Q: What does r2SCAN+rVV10 give for Pca2₁ HfO₂ with Sr on 3.12% and W on 3.12% of the cation sites (zero external stress, random alloy modelled by one Hf₃₀SrWO₆₄ SQS)?
A: The effective coordination number of Sr is 6.8, the average bond length of Sr is 2.375 Å, the effective coordination number of Hf is 6.7, the average bond length of Hf is 2.130 Å, the effective coordination number of W is 6.3 and the average bond length of W is 1.973 Å.

Q: What does r2SCAN+rVV10 give for non-polar orthorhombic (Pbcn) HfO2 with Sr on 6.25% of the cation sites and compensating vacancies on 3.12% of the O sites, with the dopants filling adjacent cation planes in turn, normal to the polar phase's c axis (Hf₃₀Sr₂O₆₂ supercell, zero stress)?
A: The effective coordination number of Sr is 5.6, the average bond length of Sr is 2.466 Å, the effective coordination number of Hf is 5.7, the average bond length of Hf is 2.076 Å, the effective coordination number of O is 2.8 and the average bond length of O is 2.079 Å.

Q: What does r2SCAN+rVV10 give for polar orthorhombic (Pca21) HfO2 with Sr on 3.12% of the cation sites, compensating vacancies on 1.56% of the O sites and uncompensated vacancies on 3.12% of the O sites (stress-free, one quasi-random Hf31SrO61 cell)?
A: The effective coordination number of Sr is 6.1, the average bond length of Sr is 2.434 Å, the effective coordination number of Hf is 6.4, the average bond length of Hf is 2.125 Å, the effective coordination number of O is 3.4 and the average bond length of O is 2.127 Å.

Q: What does r2SCAN+rVV10 give for Sr-doped monoclinic ZrO₂ (P21/c) with 3.12% of cation sites doped, charge-compensating O vacancies on 1.56% of O sites and uncompensated O vacancies on a further 3.12% (zero external stress, random alloy modelled by one Zr₃₁SrO₆₁ SQS)?
A: The effective coordination number of Sr is 5.1, the average bond length of Sr is 2.450 Å, the effective coordination number of Zr is 6.4, the average bond length of Zr is 2.138 Å, the effective coordination number of O is 3.4 and the average bond length of O is 2.140 Å.

Task: estimate the r2SCAN+rVV10 result for the antipolar Pbca phase of ZrO₂ with Sr and W substituted on 3.12% and 3.12% of the cation sites, respectively (zero external stress, random alloy modelled by one Zr₃₀SrWO₆₄ SQS).
Answer: effective coordination number of Sr 6.9, average bond length of Sr 2.396 Å, effective coordination number of Zr 6.7, average bond length of Zr 2.148 Å, effective coordination number of W 6.5 and average bond length of W 1.981 Å

Task: estimate the r2SCAN+rVV10 result for tetragonal (P42/nmc) Hf0.5Zr0.5O2 with Sr on 3.12% of the cation sites, compensating vacancies on 1.56% of the O sites and uncompensated vacancies on 3.12% of the O sites (stress-free, one quasi-random Zr16Hf15SrO61 cell) (remark: the tetragonal cell is distorted, and is tetragonal only on average).
Answer: effective coordination number of Sr 7.5, average bond length of Sr 2.511 Å, effective coordination number of Hf 6.6, average bond length of Hf 2.130 Å, effective coordination number of Zr 6.4 and average bond length of Zr 2.156 Å